Crystal  Space group  Case  Method  Result
ordered MgSe0.5Te0.5  I-42d, tetragonal  (001) in-plane biaxial strain of +2.4%, no out-of-plane cell relaxation  PBEsol  static permittivity 8.1
Mg2GaPN4  Pmn2_1, orthorhombic  under biaxial strain of -1.6% in the (001) plane  PBEsol  lowest optical phonon at the zone centre (negative if imaginary) 148.5 cm⁻¹; mean electronic relative permittivity 4.677; long-wavelength refractive index (mean over directions) 2.163
ScInW2O8  P-3m1, trigonal  under an applied pressure of 2 GPa  r2SCAN  mean electronic relative permittivity 3.581; long-wavelength refractive index (mean over directions) 1.892; birefringence (extraordinary less ordinary index) -0.095
Nb2Pt  I4/mcm  -1.6% biaxial strain in the (001) plane  PBEsol  volume 17.0 Å³ per atom